* Ge$_{2}$HfO$_{6}$Zr [Pmm2]: DFT-PBEsol energy of formation -2.38 eV/atom
* Hg$_{6}$SSe$_{2}$Te$_{3}$ [P3m1]: PET-OMat-S (machine-learned potential) energy of formation -0.15 eV/atom
* TaNbN2 [Cm]: DFT (LDA) (remark: doubtful: it includes the strain energy of another functional's geometry) energy of formation -1.55 eV/atom
* AlC$_{4}$SiZr$_{6}$ [P$\bar{6}$m2]: DFT-PBE energy of formation -0.84 eV/atom